- RbNa2As (R-3m): DFT-PBEsol compression modulus 13 GPa